DFT (PBE) predicts that a neutral In-on-As antisite (site 1 of 2) in In3PAsSb in Pm (24-atom cell) has an avg. 1NN radial relaxation around the defect (+ outward, − inward) of 0.116 Å and a largest displacement magnitude among host-lattice atoms of 0.285 Å. DFT (PBEsol) gives neutral antisite Al on the Ga sublattice (site 1 of 2) in InGaAlP₃ (indium gallium aluminum phosphide) in P3m1 (36-site supercell) an avg. 1NN radial relaxation around the defect (+ outward, − inward) of 0.005 Å and a largest displacement magnitude among host-lattice atoms of 0.007 Å. DFT (PBEsol) predicts that a neutral C-on-Ge antisite (site 2 of 2) in PbGeC2 in P3m1 (32-atom cell) has an avg. 1NN radial relaxation around the defect (+ outward, − inward) of -0.148 Å and a largest displacement magnitude among host-lattice atoms of 0.553 Å. DFT (PBE) predicts that a neutral S vacancy in GaCuSSe in Cc (32-atom simulation cell, +0.75% equibiaxial strain parallel to (001), a {001} plane of the underlying tetragonal lattice) has an avg. 1NN radial relaxation around the defect (+ outward, − inward) of 0.116 Å and a largest displacement magnitude among host-lattice atoms of 0.667 Å. DFT (PBE) predicts that neutral antisite Zn on the P sublattice in chalcopyrite ZnSiP₂ (32-site supercell) has an avg. 1NN radial relaxation around the defect (+ outward, − inward) of 0.130 Å and a largest displacement magnitude among host-lattice atoms of 0.212 Å. DFT (PBEsol) gives a neutral N vacancy (next to 2 Si and 1 Ti) in TiSiN₂O in Cc (30-site supercell) an avg. 1NN radial relaxation around the defect (+ outward, − inward) of -0.115 Å and a largest displacement magnitude among host-lattice atoms of 0.188 Å. DFT (PBEsol) gives a neutral Si-on-Ge antisite (next to 1 Ge and 3 Si) in Sn3Ge3Si4 in Cm (30-atom cell) an avg. 1NN radial relaxation around the defect (+ outward, − inward) of -0.043 Å and a largest displacement magnitude among host-lattice atoms of 0.046 Å. DFT (PBEsol) gives neutral antisite Sn on the Pb sublattice (site 1 of 2) in Pb₂SnTiO₆ (lead tin titanium oxide) in R3m (30-site supercell) an avg. 1NN radial relaxation around the defect (+ outward, − inward) of -0.046 Å and a largest displacement magnitude among host-lattice atoms of 0.061 Å. DFT (PBE) gives a neutral Si vacancy (next to 4 Mo, 5 Si and 1 W) in NbWMoSi₆ (niobium tungsten molybdenum silicide) in I4mm (36-site supercell) an avg. 1NN radial relaxation around the defect (+ outward, − inward) of -0.020 Å and a largest displacement magnitude among host-lattice atoms of 0.140 Å. DFT (PBE) predicts that neutral antisite S on the Te sublattice (site 2 of 2) in Zn₄SSeTe₂ in P3m1 (32-site supercell) has an avg. 1NN radial relaxation around the defect (+ outward, − inward) of -0.202 Å and a largest displacement magnitude among host-lattice atoms of 0.222 Å. DFT (PBEsol) gives a neutral Al vacancy (site 2 of 2) in rhombohedral Al₄C₃ (28-site supercell) an avg. 1NN radial relaxation around the defect (+ outward, − inward) of 0.160 Å and a largest displacement magnitude among host-lattice atoms of 0.302 Å. DFT (PBE) gives a neutral C vacancy in SiC in Imm2 (under +2.25% of biaxial strain in the (110) plane, 32-atom cell) an avg. 1NN radial relaxation around the defect (+ outward, − inward) of -0.035 Å and a largest displacement magnitude among host-lattice atoms of 0.235 Å. r2SCAN meta-GGA predicts that neutral antisite Zr on the Ti sublattice in ZrTi₂N₃ (zirconium titanium nitride) in P-3m1 (24-site supercell) has an avg. 1NN radial relaxation around the defect (+ outward, − inward) of 0.057 Å and a largest displacement magnitude among host-lattice atoms of 0.061 Å. DFT (PBEsol) gives a neutral S vacancy in PdSeS in P21/c (24-atom cell) an avg. 1NN radial relaxation around the defect (+ outward, − inward) of -0.008 Å and a largest displacement magnitude among host-lattice atoms of 0.525 Å. DFT (PBE) predicts that a neutral Al vacancy in Rh-Co-Al compound RhCoAl₂ in P4/mmm (32-site supercell) has an avg. 1NN radial relaxation around the defect (+ outward, − inward) of -0.017 Å and a largest displacement magnitude among host-lattice atoms of 0.073 Å. DFT (PBEsol) predicts that a neutral In vacancy (next to 1 P and 3 Sb) in ordered InP₀.₅Sb₀.₅ in P3m1 (36-site supercell) has an avg. 1NN radial relaxation around the defect (+ outward, − inward) of -0.517 Å and a largest displacement magnitude among host-lattice atoms of 0.599 Å. DFT (PBEsol) predicts that a neutral N vacancy (next to 3 Cr and 3 W) in W₂MoCrN₄ (tungsten molybdenum chromium nitride) in Cm (24-site supercell) (remark: doubtful) has an avg. 1NN radial relaxation around the defect (+ outward, − inward) of 0.002 Å and a largest displacement magnitude among host-lattice atoms of 0.103 Å. DFT (PBEsol) gives a neutral Ga vacancy (site 2 of 2) in defect chalcopyrite Ga₂MnS₄ (35-site supercell) an avg. 1NN radial relaxation around the defect (+ outward, − inward) of -0.342 Å and a largest displacement magnitude among host-lattice atoms of 0.514 Å. DFT (PBEsol) gives a neutral C vacancy (next to 4 Mo and 2 W) in WMoC2 in Pmm2 (32-atom cell) an avg. 1NN radial relaxation around the defect (+ outward, − inward) of 0.017 Å and a largest displacement magnitude among host-lattice atoms of 0.028 Å. DFT (PBEsol) gives a neutral W vacancy (site 2 of 2) in WSiC₂ in P3m1 (32-site supercell) an avg. 1NN radial relaxation around the defect (+ outward, − inward) of 0.098 Å and a largest displacement magnitude among host-lattice atoms of 0.161 Å. PBE+D3(BJ) gives a neutral Br vacancy (site 2 of 3) in Ta2Br5Cl3 in Cm (30-atom cell) an avg. 1NN radial relaxation around the defect (+ outward, − inward) of 0.461 Å and a largest displacement magnitude among host-lattice atoms of 0.512 Å. DFT (PBEsol) gives a neutral Co vacancy in ScCoTe in P-43m (24-atom cell) an avg. 1NN radial relaxation around the defect (+ outward, − inward) of 0.018 Å and a largest displacement magnitude among host-lattice atoms of 0.535 Å. DFT (PBEsol) predicts that a neutral Mg vacancy (site 1 of 2) in Mg₆SeSTe₄ in C2/m (36-site supercell) has an avg. 1NN radial relaxation around the defect (+ outward, − inward) of 0.073 Å and a largest displacement magnitude among host-lattice atoms of 0.265 Å. DFT (PBEsol) gives a neutral Mg-on-Zn antisite in MgZn2O3 in I-4m2 (under -2.4% of biaxial strain in the (001) plane, 30-atom cell) an avg. 1NN radial relaxation around the defect (+ outward, − inward) of -0.005 Å and a largest displacement magnitude among host-lattice atoms of 0.018 Å.